Calculated properties

Ru(0001) (clean surface), reaction RuO4 → RuO3* + O* at a full inhibitor layer of aniline (bound by aniline → C6H6N* + ½ H2; 1.9 per nm²), cell footprint 1.57 nm², gas pressure set to 10 Pa by transition-state theory on rev-vdW-DF2//r²SCAN+rVV10 (remark: not checked against measurements; an upper limit; with estimated vibrations) => common logarithm of the net per-site reaction rate in s⁻¹ at 150 °C, competition from other reactions ignored 4.3, common logarithm of the net per-site reaction rate in s⁻¹ at 250 °C, competition from other reactions ignored 4.3, common logarithm of the net per-site reaction rate in s⁻¹ at 350 °C, competition from other reactions ignored 4.2
a-SiO2 with a surface OH coverage of 4.1 per nm², reaction O-H* + Hf(NMe2)4 → O-Hf(NMe2)3* + HNMe2 (Hf(NMe2)4 = tetrakis(dimethylamido)hafnium) at a full inhibitor layer of dichlorodimethylsilane (bound by SiMe2Cl2 + H* → SiC2H6Cl* + HCl; 2.8 per nm²), less one molecule per cell,, cell footprint 1.45 nm², gas pressure set to 10 Pa by transition-state theory on HSE06-D3(BJ)//r²SCAN+rVV10 (remark: not checked against measurements; from a constrained structure, not a true saddle; one patch of a glass that a learned potential made; the slab has a lower form; with estimated vibrations) => common logarithm of the net per-site reaction rate in s⁻¹ at 150 °C, competition from other reactions ignored 1.7, common logarithm of the net per-site reaction rate in s⁻¹ at 250 °C, competition from other reactions ignored 0.3, common logarithm of the net per-site reaction rate in s⁻¹ at 350 °C, competition from other reactions ignored -0.6